DFT results

Crystal & Space group & System & Functional & Result \\
\hline
C6H8N8O8 & C2/m & at 3 GPa & r2SCAN+D3(BJ) & m_h* (harmonic average over directions) 1.072 m_e \\
InGaFe₆ & P4/mmm, #123 & - & AM05 & magnetic moment per atom 1.74 μ_B/atom \\
Bi₂NiRuTi₂ & I-42d, #122 & lattice fixed to that of Ti₂RuNiSb₂ & DFT (r2SCAN) & m_e* 0.87 m_e \\
AlCsSe₂ & Immm, #71 & at 8 GPa & DFT-LDA & atomic volume 24.5 Å³ per atom \\
HgPd₄O₈ & R-3m, #166 & lattice fixed to that of Pd₄ZnO₈ & DFT (PBEsol) & computed E_g 0.00 eV \\
CuMn₄Hf₅ & P4/mmm, #123 & - & DFT-LDA & compression modulus 173 GPa \\
CoPbBaGe₂ & I4mm, #107 & lattice fixed to that of BaPbRhGe₂ & r2SCAN+rVV10 & computed E_g 0.00 eV \\
Zn₄Cd₃HgTe₈ & R3m, #160 & - & DFT (r2SCAN) & m_e* 0.08 m_e \\